Compound; Case; Method; Remark; Result
hexagonal La2O3(0001) with 11.6 HF nm⁻² adsorbed on the initially clean surface; reaction HF(g) → HF(surface, split or whole), simulation cell with a 1.20 nm² cross-section parallel to the surface; RPBE//r2SCAN+rVV10; "not checked against measurements; a rebuilt layer, which a real surface needn't reach"; "mean differential reaction energy over the range from zero to this coverage -1.71 eV; average ΔE of reaction over the coverage range from 7.5 per nm² to the present coverage -1.13 eV"
4H polytype SiC(11-20), adsorbed F coverage 1.9 nm⁻² on the initially clean surface; reaction F(g) → F(surface), simulation cell with a 1.07 nm² cross-section parallel to the surface; RPBE//r2SCAN+rVV10; r2SCAN+rVV10 missed its lab check on metals; mean differential reaction energy over the range from zero to this coverage -5.11 eV
β-phase Si3N4(10-10) with 4.5 NH2 and 4.5 NH per nm² and 6.0 HCl per nm² adsorbed on it; reaction HCl(g) → HCl(surface, split or whole), simulation cell with a 1.32 nm² cross-section parallel to the surface; RPBE//r2SCAN+rVV10; not checked against measurements; "mean differential reaction energy over the range from zero to this coverage -0.69 eV; average ΔE of reaction over the coverage range from 4.5 per nm² to the present coverage -0.31 eV"
GaN(10-10) passivated by one OH on each outermost Ga and one H on each outermost N, after replacing 1.0 OH per nm² by Br; reaction OH(surface) + HBr(g) → Br(surface) + H2O(g), simulation cell with a 0.99 nm² cross-section parallel to the surface; r2SCAN+rVV10; not checked against measurements; mean differential reaction energy over the range from zero to this coverage -0.69 eV
rearranged form of amorphous SiO2 with OH, after adsorbing 1.4 HF per nm²; reaction HF(g) → HF(surface, split or whole), 1.45 nm² cell; HSE06//r2SCAN+rVV10; "not checked against measurements; a rebuilt layer, which a real surface needn't reach; one patch of a glass that a learned potential made"; "mean differential reaction energy over the range from zero to this coverage -1.02 eV; average ΔE of reaction over the coverage range from 0.7 per nm² to the present coverage -0.97 eV"
germanium (100) surface, initially bare with p(2×2) buckled dimers, with 12.5 × 10¹⁴ I atoms/cm² adsorbed; reaction I(g) → I(surface), simulation cell with a 1.28 nm² cross-section parallel to the surface; rev-vdW-DF2//r2SCAN+rVV10; "r2SCAN+rVV10 missed its lab check on metals; a lower structure may exist; a rebuilt layer, which a real surface needn't reach"; mean differential reaction energy over the range from zero to this coverage -2.09 eV
originally adsorbate-free amorphous Al2O3 following oxygen-to-bromine exchange (2.7 O removed per nm², 2 Br added per O removed); reaction O(surface) + Br2(g) → 2 Br(surface) + 1/2 O2(g), simulation cell with a 1.11 nm² cross-section parallel to the surface; HSE06//r2SCAN+rVV10; "not checked against measurements; a rebuilt layer, which a real surface needn't reach; one patch of a glass that a learned potential made"; mean differential reaction energy over the range from zero to this coverage 0.33 eV
Rh(111) surface carrying 5.4 adsorbed oxygen atoms per nm², with no termination before adsorption; reaction H2O(g) → O(surface) + H2(g), simulation cell with a 0.75 nm² cross-section parallel to the surface; RPBE//r2SCAN+rVV10; "r2SCAN+rVV10 missed its lab check; r2SCAN+rVV10's magnetism here may be an artefact"; mean differential reaction energy over the range from zero to this coverage 0.77 eV
initially bare GaAs(110), after adsorbing 4.4 O per nm²; reaction H2O(g) → O(surface) + H2(g), 1.35 nm² cell; RPBE//r2SCAN+rVV10; "r2SCAN+rVV10 missed its lab check on metals; a rebuilt layer, which a real surface needn't reach"; mean differential reaction energy over the range from zero to this coverage 0.21 eV
SrTiO3(001) (tetragonal, TiO2-terminated), starting from the bare surface, with 0.8 O per square nanometre exchanged for 2 Cl apiece; reaction O(surface) + 2 HCl(g) → 2 Cl(surface) + H2O(g), simulation cell with a 1.21 nm² cross-section parallel to the surface; (RPA+rSE)@PBEsol//r2SCAN+rVV10; "not checked against measurements; rSE may overbind here"; mean differential reaction energy over the range from zero to this coverage -1.69 eV
In0.5Ga0.5As(110) slab, initially bare, with Cl surface coverage of 11.0 atoms per square nanometre; reaction Cl(g) → Cl(surface), simulation cell with a 1.46 nm² cross-section parallel to the surface; r2SCAN+rVV10; "this method missed its lab check on metals; a rebuilt layer, which a real surface needn't reach; the alloy is an ordered stand-in"; mean differential reaction energy over the range from zero to this coverage -3.03 eV
initially bare Nb(110), after adsorbing 3.3 S per nm²; reaction H2S(g) → S(surface) + H2(g), 0.92 nm² cell; RPBE//r2SCAN+rVV10; r2SCAN+rVV10 missed its lab check; mean differential reaction energy over the range from zero to this coverage -2.94 eV
initially bare rutile SnO2(110), after replacing 1.6 O per nm² by 2 Br each; reaction O(surface) + 2 HBr(g) → 2 Br(surface) + H2O(g), 1.29 nm² cell; RPBE//r2SCAN+rVV10; "not checked against measurements; sensitive to the slab's thickness"; "mean differential reaction energy over the range from zero to this coverage -1.54 eV; average ΔE of reaction over the coverage range from 0.8 per nm² to the present coverage -1.55 eV"
Ru(10-10) surface carrying 6.5 adsorbed iodine atoms per nm², with no termination before adsorption; reaction 1/2 I2(g) → I(surface), simulation cell with a 0.92 nm² cross-section parallel to the surface; rev-vdW-DF2//r2SCAN+rVV10; "r2SCAN+rVV10 missed its lab check; its electronic state is in doubt; r2SCAN+rVV10's magnetism here may be an artefact"; "mean differential reaction energy over the range from zero to this coverage -2.29 eV; average ΔE of reaction over the coverage range from 4.4 per nm² to the present coverage -1.94 eV"
restructured pre-fluorinated wurtzite ZnO(10-10) carrying F, following adsorption of 0.7 HF nm⁻²; reaction HF(g) → HF(surface, split or whole), simulation cell with a 1.34 nm² cross-section parallel to the surface; r2SCAN+rVV10; "not checked against measurements; a rebuilt layer, which a real surface needn't reach"; mean differential reaction energy over the range from zero to this coverage -0.89 eV
initially bare rutile TiO2(110), after adsorbing 3.5 HBr per nm²; reaction HBr(g) → HBr(surface, split or whole), 1.15 nm² cell; HSE06//r2SCAN+rVV10; "not checked against measurements; a rebuilt layer, which a real surface needn't reach; sensitive to the slab's thickness"; average ΔE of reaction over the coverage range from 2.6 per nm² to the present coverage -0.79 eV
Ag(100) surface carrying 0.8 adsorbed fluorine atoms per nm², with no termination before adsorption; reaction HF(g) → F(surface) + 1/2 H2(g), simulation cell with a 1.33 nm² cross-section parallel to the surface; r2SCAN+rVV10; this method missed its lab check; mean differential reaction energy over the range from zero to this coverage -0.24 eV
NbN(100) slab, initially bare, with H surface coverage of 1.3 atoms per square nanometre; reaction 1/2 H2(g) → H(surface), simulation cell with a 0.78 nm² cross-section parallel to the surface; RPBE//r2SCAN+rVV10; not checked against measurements; mean differential reaction energy over the range from zero to this coverage 0.14 eV
Si(111) with a full top-site H termination (one H per top Si atom) after adsorbing 6.9 H per nm²; reaction 1/2 H2(g) → H(surface), simulation cell with a 1.15 nm² cross-section parallel to the surface; RPBE//r2SCAN+rVV10; "r2SCAN+rVV10 missed its lab check on metals; a rebuilt layer, which a real surface needn't reach"; average ΔE of reaction over the coverage range from 5.2 per nm² to the present coverage 0.30 eV
initially bare rutile GeO2(110), after adsorbing 8.4 HBr per nm²; reaction HBr(g) → HBr(surface, split or whole), 1.07 nm² cell; r2SCAN+rVV10; "not checked against measurements; a rebuilt layer, which a real surface needn't reach; sensitive to the slab's thickness"; "mean differential reaction energy over the range from zero to this coverage -0.95 eV; average ΔE of reaction over the coverage range from 5.6 per nm² to the present coverage -0.50 eV"
TiN(100) slab, initially bare, with S surface coverage of 11.2 atoms per square nanometre; reaction S(g) → S(surface), simulation cell with a 0.71 nm² cross-section parallel to the surface; rev-vdW-DF2//r2SCAN+rVV10; "not checked against measurements; a rebuilt layer, which a real surface needn't reach"; mean differential reaction energy over the range from zero to this coverage -3.53 eV
rearranged configuration of clean monoclinic ZrO2(001) after F-for-O substitution (8.4 O nm⁻², 2 F per O); reaction O(surface) + 2 HF(g) → 2 F(surface) + H2O(g), simulation cell with a 1.07 nm² cross-section parallel to the surface; RPBE//r2SCAN+rVV10; "not checked against measurements; a rebuilt layer, which a real surface needn't reach"; "mean differential reaction energy over the range from zero to this coverage -1.45 eV; average ΔE of reaction over the coverage range from 5.6 per nm² to the present coverage -0.89 eV"
Pd(111) surface carrying 11.4 adsorbed bromine atoms per nm², with no termination before adsorption; reaction Br(g) → Br(surface), simulation cell with a 0.79 nm² cross-section parallel to the surface; r2SCAN+rVV10; "this method missed its lab check; a rebuilt layer, which a real surface needn't reach; its electronic state is in doubt; r2SCAN+rVV10's magnetism here may be an artefact"; mean differential reaction energy over the range from zero to this coverage -2.51 eV
ZrN(100) slab, initially bare, with H surface coverage of 7.2 atoms per square nanometre; reaction H(g) → H(surface), simulation cell with a 0.84 nm² cross-section parallel to the surface; r2SCAN+rVV10; "not checked against measurements; a rebuilt layer, which a real surface needn't reach"; mean differential reaction energy over the range from zero to this coverage -2.46 eV
initially bare cubic TaN(100), after adsorbing 2.6 F per nm²; reaction HF(g) → F(surface) + 1/2 H2(g), 0.77 nm² cell; r2SCAN+rVV10; "not checked against measurements; the starting surface has a lower form"; mean differential reaction energy over the range from zero to this coverage -2.10 eV
initially bare W(110), after adsorbing 1.2 Br per nm²; reaction 1/2 Br2(g) → Br(surface), 0.85 nm² cell; RPBE//r2SCAN+rVV10; r2SCAN+rVV10 missed its lab check; mean differential reaction energy over the range from zero to this coverage -2.15 eV
Mo(211) surface carrying 4.1 adsorbed bromine atoms per nm², with no termination before adsorption; reaction HBr(g) → Br(surface) + 1/2 H2(g), simulation cell with a 0.97 nm² cross-section parallel to the surface; RPBE//r2SCAN+rVV10; "r2SCAN+rVV10 missed its lab check; r2SCAN+rVV10's magnetism here may be an artefact"; mean differential reaction energy over the range from zero to this coverage -2.22 eV
Br-covered buckled-dimer Si0.5Ge0.5(100)-p(2×2) (13.1 Br per nm², starting from the bare surface); reaction 1/2 Br2(g) → Br(surface), simulation cell with a 1.23 nm² cross-section parallel to the surface; RPBE//r2SCAN+rVV10; "r2SCAN+rVV10 missed its lab check on metals; a rebuilt layer, which a real surface needn't reach; one random arrangement of the alloy"; average ΔE of reaction over the coverage range from 9.8 per nm² to the present coverage -0.60 eV
AlN(10-10) passivated by one NH2 on each outermost Al and one H on each outermost N, after replacing 4.3 NH2 per nm² by Br; reaction NH2(surface) + HBr(g) → Br(surface) + NH3(g), simulation cell with a 0.93 nm² cross-section parallel to the surface; rev-vdW-DF2//r2SCAN+rVV10; not checked against measurements; "mean differential reaction energy over the range from zero to this coverage -0.81 eV; average ΔE of reaction over the coverage range from 2.2 per nm² to the present coverage -0.74 eV"
Au(100) surface carrying 5.9 adsorbed hydrogen atoms per nm², with no termination before adsorption; reaction H(g) → H(surface), simulation cell with a 1.34 nm² cross-section parallel to the surface; RPBE//r2SCAN+rVV10; r2SCAN+rVV10 missed its lab check; mean differential reaction energy over the range from zero to this coverage -2.06 eV
initially bare monoclinic WO3(001), after replacing 1.8 O per nm² by S; reaction O(surface) + 1/2 S2(g) → S(surface) + 1/2 O2(g), 1.08 nm² cell; RPBE//r2SCAN+rVV10; not checked against measurements; mean differential reaction energy over the range from zero to this coverage 1.80 eV
diamond(100)-(2×1), with one H on each dimer atom, after adsorbing 7.9 O per nm²; reaction 1/2 O2(g) → O(surface), simulation cell with a 1.01 nm² cross-section parallel to the surface; HSE06//r2SCAN+rVV10; r2SCAN+rVV10 missed its lab check on metals; "mean differential reaction energy over the range from zero to this coverage -1.78 eV; average ΔE of reaction over the coverage range from 2.0 per nm² to the present coverage -1.82 eV"